First-principles data

Br5ClPtTl2 in No. 107 by DFT (r2SCAN) -> average ε∞ 4.761, n∞ (orientational average) 2.182
Ba3F3N in No. 221 by DFT-PBEsol (remark: doubtful) -> average ε∞ 5.275, n∞ (orientational average) 2.297
silver zinc indium sulfide (AgZn3InS5) in No. 1, at 2 GPa by DFT-PBEsol (remark: doubtful) -> average ε∞ 6.716, n∞ (orientational average) 2.591 [expt.: AgZn3InS5 (hexagonal) at ambient pressure: refractive index 2.34 (at 1064 nm, along c)]
Ag2MgS2Se2Si in No. 7 by DFT-PBEsol (remark: doubtful) -> average ε∞ 6.712, n∞ (orientational average) 2.591
copper niobium oxide (CuNbO3) in No. 12, -1.5% biaxial strain in the (100) plane by DFT (r2SCAN) (remark: doubtful) -> average ε∞ 5.876, n∞ (orientational average) 2.424
ZnTa2O6 (zinc tantalate) in No. 44 by r2SCAN+D3(BJ) -> average ε∞ 5.100, n∞ (orientational average) 2.258
calcium cadmium fluoride (CaCdF4) in No. 141 by AK13 -> average ε∞ 2.221, n∞ (orientational average) 1.490, birefringence (ne − no) 0.001
BaCaMg4Sb2Bi2 in Cm by DFT (r2SCAN) -> average ε∞ 9.742, n∞ (orientational average) 3.121
Fr6S2IBr in P-6m2 by DFT (r2SCAN) -> average ε∞ 3.139, n∞ (orientational average) 1.772
ordered MgS0.5Se0.5 in No. 122 by DFT-PBEsol -> average ε∞ 4.468, n∞ (orientational average) 2.114, birefringence (ne − no) 0.002
AgAl3As2Te2 in P-4m2 by r2SCAN+D3(BJ) -> average ε∞ 8.006, n∞ (orientational average) 2.829
rubidium potassium gold antimonide (RbKAuSb) in No. 11 by DFT-PBEsol (remark: doubtful) -> average ε∞ 7.723, n∞ (orientational average) 2.779
strontium calcium hafnium oxide (SrCaHf3O8) in No. 8 by DFT (r2SCAN) -> average ε∞ 3.571, n∞ (orientational average) 1.890
RbMgSbI6 in P312 by AM05 -> average ε∞ 4.227, n∞ (orientational average) 2.056, birefringence (ne − no) -0.309
La2S2Se in No. 71 by DFT (r2SCAN) -> average ε∞ 5.198, n∞ (orientational average) 2.280
BaMg2SbBi in P3m1 by DFT-PBEsol (remark: doubtful) -> average ε∞ 11.90, n∞ (orientational average) 3.449
sodium aluminum gallium telluride (Na2AlGaTe4) in No. 121 by DFT-PBEsol (remark: doubtful) -> average ε∞ 9.117, n∞ (orientational average) 3.019
Ca2SSe2Sn in No. 44 by DFT-PBEsol (remark: doubtful) -> average ε∞ 10.38, n∞ (orientational average) 3.222
SiWO5 in C2/c by DFT-PBEsol -> average ε∞ 4.723, n∞ (orientational average) 2.173
As4CsMg3RbSi in No. 3 by DFT (r2SCAN) -> average ε∞ 6.260, n∞ (orientational average) 2.502
KGaGeSe3S in P1 by DFT-PBEsol -> average ε∞ 5.717, n∞ (orientational average) 2.391
AuC2N3 in No. 63 by SOGGA -> average ε∞ 4.535, n∞ (orientational average) 2.130
ZnSiN2 (zinc silicon nitride) in No. 122 by AK13 -> average ε∞ 4.683, n∞ (orientational average) 2.164, birefringence (ne − no) -0.025 [expt.: ZnSiN2 (Pna21): refractive index 2.179 (film, at 676.4 nm, in the basal plane, TE min guided mode, assumed to be n_x)]
rhodium gallium bromide (RhGaBr6) in No. 5 by N12 -> average ε∞ 5.045, n∞ (orientational average) 2.246
beryllium zinc cadmium sulfide (BeZnCd2S4) in No. 111 by r2SCAN+D4 -> average ε∞ 5.415, n∞ (orientational average) 2.327, birefringence (ne − no) 0.043
BiInO3 (bismuth indate) in No. 161 by DFT-PBEsol -> average ε∞ 6.066, n∞ (orientational average) 2.463, birefringence (ne − no) -0.104
thallium magnesium fluoride (Tl2MgF4) in No. 139 by EV93 -> average ε∞ 3.229, n∞ (orientational average) 1.797, birefringence (ne − no) -0.049
sodium lithium rhodium hydride (Na2LiRhH6) in No. 225 by DFT-PBEsol -> average ε∞ 4.297, n∞ (orientational average) 2.073, birefringence (ne − no) 0.000
Cs2AuP in Cmcm by DFT-PBEsol (remark: doubtful) -> average ε∞ 7.590, n∞ (orientational average) 2.755
CaSe4SiTl2 in No. 121 by DFT-PBEsol (remark: doubtful) -> average ε∞ 8.980, n∞ (orientational average) 2.997
Mg4PbSeTe4 in No. 139, at 2 GPa by DFT (r2SCAN) (remark: doubtful) -> average ε∞ 9.698, n∞ (orientational average) 3.114
magnesium mercury zinc telluride (Mg2HgZnTe4) in No. 25 by DFT-PBEsol (remark: doubtful) -> average ε∞ 8.173, n∞ (orientational average) 2.859